Calculations on Ni7V (space group P-6m2, no. 187) with SevenNet-l3i5 (machine-learned potential) yield a shear modulus (Hill average) of 69.95 GPa, a Young's modulus (Hill average) of 190.4 GPa, an elastic constant C11 of 339.1 GPa, an elastic constant C12 of 200.0 GPa, an elastic constant C13 of 159.3 GPa and an elastic constant C33 of 345.1 GPa.
With vdW-DF2, we obtain for Pd4InSn2Sb (space group I4/mmm) (on the lattice of Au4InSn2Sb) (remark: doubtful) a density of states within about 0.2 eV of the Fermi level of 0.622 states/eV per atom.
Calculations on ZnRu4Mn3 (space group R-3m, no. 166) (at the lattice parameters of Ta3Ru4Zn) with r²SCAN (remark: doubtful) yield a net moment of 1.08 μB per atom.
Calculations on FeCuO2 (space group P6_3/mmc, no. 194) (↑↓↑↓ spin order) with HSE06 yield a largest spin moment on one atom of 1.033 μB. Experiment gives FeCuO2 (delafosite, R-3m) an ordered moment of 4.4 μB (for Fe).
Calculations on MgHgGe2P4 (space group I-4) (-1.2% uniaxial strain along [001]) with r²SCAN yield a hole mass (harmonic mean over directions) of 0.272 m_e, a median energy of the optical transitions of 3.995 eV, an energy relative to the unstrained cell of 0.615 meV/atom and a uniaxial stress, positive in tension of -0.698 GPa.
Calculations on In4ZnP4Se (space group R3m, no. 160) ((0001) biaxial strain, ε = +0.8%) with HSE06 yield a volume of 25.5 Å³ per atom.
Calculations on AgTiB (space group P-3m1, no. 164) with RPA@r2SCAN yield an energy of formation of -0.47 eV per atom.
Calculations on CaZn2Ga (space group R-3m) with r²SCAN yield an elastic constant C33 of 66.23 GPa, an elastic constant C44 of 20.65 GPa, a Poisson's ratio (Hill average) of 0.281, a longitudinal speed of sound in a polycrystal of 4.236 km/s, a transverse speed of sound in a polycrystal of 2.339 km/s and an elastic Debye temperature of 282.9 K.
Calculations on YSb2O4Cl (space group P4/mmm, no. 123) with N12 yield a volume of 15.2 Å³ per atom.
With MS0, we obtain for AgBiTe2 (space group R-3m) (started as P-3m1) (remark: doubtful) an energy relative to the R-3m structure of -5.70 meV/atom.
Calculations on PbBa3O4 (space group Cmmm, no. 65) with PBEsol (remark: doubtful) yield a mean electron mass of 0.66 electron masses.
Calculations on In5N4P (space group R3m, no. 160) ([11-20] axis strained uniaxially by +1%) with r²SCAN yield a density of states within about 0.2 eV of the Fermi level of 0.064 states/eV per atom, an energy relative to the unstrained cell of 0.557 meV/atom and a uniaxial stress, positive in tension of 1.141 GPa.